Calculated properties

| Crystal | Case | Functional | Remark | Ionization potential [eV] |
|---|---|---|---|---|
| CdBrI | 2D form | GGA-PBE | doubtful | 6.62 |
| SrSbSe₂Cl | 2D form | GGA-PBE | - | 5.36 |
| Sn₂TiS₃Se₃ | 2D form, -1% uniaxial strain along the shortest lattice vector | r²SCAN | doubtful | 6.30 |
| SnSSe | sheet, -0.75% uniaxial strain in its plane, at right angles to a shortest lattice vector | vdW-DF2 | doubtful | 6.83 |